First-principles data

When B4 Co4 Nb1 Y1 (P4/mmm) is calculated with r²SCAN, the resistivity–mean free path product along the worst axis is 12.4 ×10⁻¹⁶ Ω m².
When Bi4 S1 Se5 (C2/m) is calculated with r²SCAN+rVV10, the Bi 6s PDOS per atom integrated over occupied states is 2.0, the normalized first moment of the occupied Bi 6s projected density of states about the VBM is -10.40 eV, the Bi 6p PDOS per atom integrated over occupied states is 2.3, the Se 4p PDOS per atom integrated over occupied states is 4.5, the normalized first moment of the occupied Se 4p projected density of states about the VBM is -2.04 eV and the S 3p PDOS per atom integrated over occupied states is 4.7.
We ran r²SCAN on Ag1 Au4 Zn1 (C2/m) and found that its elastic constant C11 is 168 GPa, its elastic constant C12 is 128 GPa, its elastic constant C13 is 116 GPa, its elastic constant C22 is 157 GPa, its elastic constant C23 is 127 GPa and its elastic constant C33 is 178 GPa.
When Cu1 Mg1 Pd1 Y1 (F4̄3m) is calculated with r²SCAN, the formation enthalpy is -0.5 eV atom⁻¹.
We ran r²SCAN+rVV10 on Au2 Na1 Sb2 (C2/m) and found that its mean imaginary part of the interband dielectric function from 800 to 2500 nm is 17.
When Cl4 Cs2 In1 Rb1 (P2/m) is calculated with r²SCAN+rVV10 shifted to the HSE06 gap, the direct absorption onset at α = 1 μm⁻¹ is 4.34 eV, the theoretical absorption threshold measured from the band-gap energy is 0.25 eV, the direct absorption onset at α = 10 μm⁻¹ is 4.79 eV, the coefficient of direct absorption for 589 nm light is 0.00 per μm and the ideal solar cell efficiency for a 0.5 μm thick absorber with direct absorption only is 0.0 %.
When As5 Hf1 La4 (I4) is calculated with r²SCAN+rVV10, the reflectivity at 450 nm is 38 %, the reflectivity at 550 nm is 37 %, the reflectivity at 633 nm is 37 % and the reflectivity at 650 nm is 37 %.
We ran r²SCAN on Ga1 Mg4 Pt5 (P4/mmm) (remark: metallic, and in good metals electrons carry most of the heat) and found that its ratio of bulk to shear moduli (K/G) is 2.46, its speed of sound (longitudinal) is 4.25 km/s, its transverse acoustic velocity is 2.18 km/s, its Debye-averaged speed of sound is 2.45 km/s, its θ_D is 293 K and its minimum phonon thermal conductivity is 0.78 W/(m·K).
When Se1 Te1 W1 (C2/m) is calculated with r²SCAN+rVV10, the free-carrier plasma energy without interband screening is 1.87 eV, the lowest bare plasma energy over all polarisations is 1.03 eV, the lowest plasmon energy is 20.54 eV, the solar absorptance of an opaque sample is 64 %, the T_vis of a 10 nm film is 45 % and the hyperbolic window width is 0.00 eV.
When Ba1 Ge1 O5 Zr1 (C2/c) is calculated with r²SCAN, the band gap pressure coefficient is 28.8 meV/GPa, the theoretical V(dE_g/dV) is -3.11 eV, the theoretical dE_g^dir/d ln V is -2.74 eV and the bulk modulus of elasticity is 108 GPa.
We ran r²SCAN on Ga1 Mo1 Zr2 (P4/mmm) and found that its V/N is 19 Å³/atom.
We ran r²SCAN on Y3Rh2IrIn3 (P-62m) and found that its shortest Ir–In bond length is 2.76 Å, its shortest Rh–In bond length is 2.81 Å and its shortest Y–Rh bond length is 3.01 Å.
When F2 K2 O5 P2 (C2/c) is calculated with r²SCAN, the elastic constant C44 is 9.3 GPa, the elastic constant C55 is 11.3 GPa, the elastic constant C66 is 6.9 GPa, the elastic constant C15 is -11.9 GPa, the elastic constant C25 is -4.0 GPa and the elastic constant C35 is -4.8 GPa.
When Cl9 Cr2 Cs3 Sn1 (C2) is calculated with r²SCAN+U+rVV10 shifted to the HSE06 gap, the real part of the refractive index at 589 nm with the electric field 19° off the a axis is 2.07, the n (E ∥ b, λ = 589 nm) is 2.11 and the n (λ = 589 nm, E at 17° to c) is 2.19.
We ran r²SCAN on Al1 Hf1 Ir1 (Pnma) and found that its free-carrier plasma frequency is 3.45 eV, its rms electron group velocity at E_F is 4.32 ×10⁵ m/s, its figure of merit ρ_0λ is 19.0 ×10⁻¹⁶ Ω m², its ħω_p,min is 2.81 eV, its maximum plasma frequency is 3.75 eV and its ρλ along the most favorable axis is 16.6 ×10⁻¹⁶ Ω m².
We ran r²SCAN on P1 S1 Zr1 (P4/nmm) and found that its imaginary part of the interband dielectric function at 0.5 eV is 18, its imaginary part of the interband dielectric function at 0.75 eV is 8.4, its imaginary part of the interband dielectric function at 1 eV is 9.3, its imaginary part of the interband dielectric function at 1.25 eV is 12, its imaginary part of the interband dielectric function at 1.5 eV is 14 and its imaginary part of the interband dielectric function at 2 eV is 11.